First-principles data

At the r2SCAN meta-GGA level, HfGeSi2O8 in P3 shows an average electron effective mass of 0.61 m_0. According to HSE06 hybrid DFT, orthorhombic Sc8Mn3SnN2 in Amm2 has a computed Eg of 0.0 eV. According to r2SCAN meta-GGA, tetragonal Al5As4Sb in I-4 has a hole eff. mass (directional harmonic avg.) of 0.257 m_0. At the DFT (PBEsol) level, orthorhombic La3FeAl2O9 in Cmmm shows a net magnetization of 0.1 Bohr magnetons per atom.